First-principles data

Pd4Bi4TeSe3 [R3, rhombohedral] / PBEsol / atomic volume: 23 Å³/atom
Cu2Al5(101) slab [I4/mmm, tetragonal], 8.3 Å film / PBEsol / work function φ: 4.1 eV